DFT results

NiPd3Co2 in C2/m, monoclinic; EAM (force field); K_0: 180 GPa
Lu5Se4P in I4/mmm, tetragonal; SevenNet-l3i5 (machine-learned potential); K_0: 84 GPa
Ga2Cu3Pt3 in Pmmm, orthorhombic; HSE06; K_0: 181 GPa
MgZn3S2Se2 in Pmm2; PBEsol; K_0: 66 GPa
InSbSe2 in P4/mmm, tetragonal; MACE-MPA-0 (machine-learned potential) (remark: doubtful: the cell is unstable against strain in DFT); K_0: 41 GPa
PtCoGeSi3 in R3m, rhombohedral; PBEsol; K_0: 163 GPa
Mn2HfSr3O9 in P-3m1, trigonal; SevenNet-l3i5 (machine-learned potential); K_0: 133 GPa
PbSbAsO6 in P312, trigonal, same cell size and shape as BaSbAsO6; PBEsol; K_0: 83 GPa
Pb4ZnSeTe4 in I4/mmm; PBEsol; K_0: 40 GPa
CaAg2Cl4 in C2/m, monoclinic, same cell size and shape as Ag2CaBr4; r2SCAN; K_0: 9 GPa
LiSb3O4Br2 in Amm2; HSE06; K_0: 46 GPa
ZnGeSe in P3m1, trigonal; rev-vdW-DF2; K_0: 51 GPa
AlMn5Si4 in P4/mmm, tetragonal; PET-OMat-S (machine-learned potential) (remark: doubtful: it relaxed to a cell whose proportions differ from the given one's by over 8%); K_0: 170 GPa
Ta4B3P in R-3m, rhombohedral; PET-MAD-S 1.6 (machine-learned potential); K_0: 219 GPa
C32H26P2O4 in P-1; rVV10; K_0: 15 GPa
LaBr3 in R-3, rhombohedral, same cell size and shape as YBr3; HSE06+D3; K_0: 14 GPa
NiTiSi3 in Cmmm, orthorhombic; PBEsol; K_0: 152 GPa
Sc4Sb2PSe in P4/mmm; HISS; K_0: 85 GPa
Sc6UO12 in R-3; MACE-MPA-0+D3(BJ) (machine-learned potential); K_0: 160 GPa
In4Al2Sr3 in C2/m, monoclinic; r2SCAN; K_0: 39 GPa
Hf2BiKO6 in R3, rhombohedral; PBEsol (remark: doubtful: two programs disagree under PBEsol); K_0: 123 GPa
Ca2SrBaAs2O in I4mm, tetragonal; r2SCAN; K_0: 52 GPa
GaNi5As in P4/mmm, tetragonal; PBEsol; K_0: 195 GPa
InAlHgSe2Te2 in C2, monoclinic; MACE-MPA-0+D3(BJ) (machine-learned potential); K_0: 33 GPa
AuCr4GeC2 in P-6m2, hexagonal; PBEsol; K_0: 222 GPa
Sc3Sb2Te in P-3m1, trigonal; MACE-MPA-0 (machine-learned potential); K_0: 62 GPa
Bi3Ca8SbO2 in Amm2, orthorhombic; MACE-MPA-0 (machine-learned potential); K_0: 44 GPa
Rh5IrWTa in Amm2, orthorhombic; r2SCAN; K_0: 311 GPa
Hf3GeC2 in P6_3/mmc, hexagonal; PET-MAD-S 1.6 (machine-learned potential); K_0: 176 GPa
BiNa6K6As3 in Cm, monoclinic; PET-MAD-S 1.6 (machine-learned potential); K_0: 16 GPa
Mo2TaC2 in R-3m, rhombohedral; PBEsol; K_0: 305 GPa
CrZrAs in Pnma, orthorhombic; r2SCAN; K_0: 130 GPa